[r2SCAN+SOC] G-phase Zr6Co7Al16: Zr orbital moment for magnetization along the a axis = -0.007 μ_B